Calculated properties

Calculations on In3Ga2AsSb4(100) surface (No. 44) (8.9 Å slab) with BEEF-vdW yield an IP of 4.75 eV.
With HSE03, we obtain for Ag2AlBSe4(100) surface (No. 82) (14.4 Å slab) an IP of 6.01 eV.
With PBEsol, we obtain for CaTiF6(100) surface (No. 12) (12.3 Å slab) an IP of 9.24 eV.
Calculations on rutile MgF2(001) surface (13.8 Å slab) with r2SCAN yield an IP of 8.24 eV.
Calculations on a (001) film of BiF2Cl (about 14 Å thick (on the ordered crystal's own axes), with Br for the outermost F) with PBEsol yield an IP of 7.40 eV.
With r2SCAN+rVV10, we obtain for a sheet of Sn2PtSe6 (C2/m) (1 layer) an IP of 5.96 eV.
Calculations on InAl3BAs5(11-20) surface (No. 160) (5.9 Å slab) with r2SCAN+D3(BJ)-ATM yield an IP of 4.84 eV.
With optB88-vdW, we obtain for LuH2O2Cl(010) surface (No. 11) (3.5 Å slab) an IP of 6.65 eV.
Calculations on Sc2In3N5(11-20) surface (No. 160) (5.2 Å slab) with optPBE-vdW yield an IP of 4.62 eV.
Calculations on Li4CuNCl2(010) surface (No. 71) (14.7 Å slab) with r2SCAN yield an IP of 1.61 eV.
With r2SCAN+D4+SOC, we obtain for an isolated sheet of H2HgNCl (No. 51) (thickness of 2 layers) an IP of 8.03 eV.
Calculations on Ca2MgWN4(010) surface (No. 31) (12.8 Å slab) with SCAN yield an IP of 3.16 eV.
Calculations on a slab cut parallel to the (100) plane of HfO2 (around 7 Å in thickness) with HSEsol yield an IP of 6.95 eV.
With PBEsol, we obtain for the (010) surface of BiAlTe3 (P21/m) (16.6 Å film) an IP of 5.15 eV.
Calculations on Sr2Sb2Te(101) surface (No. 139) (12.5 Å slab) with r2SCAN yield an IP of 2.64 eV.
Calculations on an isolated sheet of In4Se3S with PBEsol+D3 (remark: doubtful) yield an IP of 5.91 eV.
Calculations on Li6NCl3(11-20) surface (No. 164) (5.4 Å slab) with r2SCAN yield an IP of 3.26 eV.
Calculations on an isolated sheet of H3CdSI3 (No. 1) (thickness of 4 layers) with r2SCAN+D3(BJ) (remark: doubtful) yield an IP of 4.68 eV.
Calculations on Li2PbGeSe4(100) surface (No. 121) (6.8 Å slab) with WC yield an IP of 5.83 eV.
Calculations on Ca2Ge3O8(110) surface (No. 12) (10.3 Å slab) with HSE06 yield an IP of 7.69 eV.
Calculations on an isolated sheet of ZrTi2Sn2Se10 with HSE03 yield an IP of 6.01 eV.
With r2SCAN+D3(BJ)-ATM, we obtain for tetragonal zircon BiVO4(100) surface (11.0 Å slab) an IP of 7.64 eV.
With WC, we obtain for Ag2CdSiS3Se(010) surface (No. 8) (3.9 Å slab) an IP of 5.48 eV.
With LDA, we obtain for an isolated sheet of Sr2ZnO2I2 (No. 139) (number of layers: 1) an IP of 5.52 eV.
Calculations on the (100) surface of SrS3 (Aea2) (6.7 Å film) with rSCAN yield an IP of 4.93 eV.
Calculations on CaAl2Si2-type BaMg2As2(11-20) surface (No. 164) (13.4 Å slab) with r2SCAN yield an IP of 4.18 eV.
With HSE06, we obtain for Cs2IrCl4Br2(101) surface (No. 139) (11.9 Å slab) an IP of 6.55 eV.
With HSE06, we obtain for an isolated sheet of ZrMoSe4 an IP of 6.27 eV.
Calculations on Ca5S4Se(110) surface (No. 12) (7.6 Å slab) with HSE06 yield an IP of 5.17 eV.
Calculations on a slab cut parallel to the (11-20) plane of MgCuAs (roughly 8 angstroms thick, using the ordered phase's crystallographic axes, outermost magnesium atoms replaced by zinc) with PBEsol yield an IP of 4.57 eV.
With HSE06, we obtain for Sc4TiO4Se4(100) surface (No. 12) (13.1 Å slab) an IP of 4.06 eV.
With MS-B86bl, we obtain for InGaPSb(010) surface (No. 8) (6.3 Å slab) an IP of 4.92 eV.